First-principles data

TiTcFeSb in F-43m
functional: DFT (r2SCAN)
formation enthalpy: -0.24 eV/atom

KZrF5 in #2
functional: DFT (r2SCAN)
formation enthalpy: -3.84 eV/atom

Ba4Eu4Zn3PtO15 in #186
functional: DFT (r2SCAN)
formation enthalpy: -2.50 eV/atom

MgCu5Zn2 in #71
functional: DFT (r2SCAN)
formation enthalpy: -0.03 eV/atom

CsLi2I2Cl in #63
functional: r2SCAN+rVV10
formation enthalpy: -1.74 eV/atom

BaGe in #141
functional: DFT (r2SCAN)
formation enthalpy: -0.67 eV/atom

Dy5Ni2In4 in #55
functional: DFT (r2SCAN)
formation enthalpy: -0.62 eV/atom

Bi2NpO6 in Pnnm
functional: DFT (r2SCAN)
formation enthalpy: -2.05 eV/atom

ZrTi2In in P4/mmm
functional: DFT (r2SCAN)
formation enthalpy: -0.22 eV/atom

C12H10Cl2N2O2 in #2
functional: r2SCAN+rVV10
formation enthalpy: -0.14 eV/atom

CaCuAs2O7 in #14
functional: DFT (r2SCAN)
formation enthalpy: -1.71 eV/atom

Sr2MnHfO6 in C2/m
functional: r2SCAN+U
formation enthalpy: -3.15 eV/atom

Cu4Au3Ga in #71
functional: DFT (r2SCAN)
formation enthalpy: -0.06 eV/atom

Y7Sn3C2 in #139
functional: DFT (r2SCAN)
formation enthalpy: -0.81 eV/atom

Na3Th2PaTe6 in #12
functional: r2SCAN+rVV10
formation enthalpy: -1.22 eV/atom

K2ScCrSe4 in #10
functional: r2SCAN+rVV10
formation enthalpy: -1.49 eV/atom

Y2Ni2Pt in #71
functional: DFT (r2SCAN)
formation enthalpy: -0.68 eV/atom

CrCo2Zn in P4/mmm
functional: DFT (r2SCAN)
formation enthalpy: 0.12 eV/atom

Zr3Ti3NiSb2 in #189
functional: DFT (r2SCAN)
formation enthalpy: -0.61 eV/atom

NbV4W3 in #47
functional: DFT (r2SCAN)
formation enthalpy: -0.04 eV/atom

(C8H14N2)Cl2 in #2
functional: r2SCAN+rVV10
formation enthalpy: -0.29 eV/atom

La6Sb2PTe3 in C2/m
functional: r2SCAN+rVV10
formation enthalpy: -1.78 eV/atom

Ag2SnAsTe4 in #10
functional: r2SCAN+rVV10
formation enthalpy: -0.10 eV/atom

Cs2ReBr5F in #107
functional: r2SCAN+rVV10
formation enthalpy: -1.50 eV/atom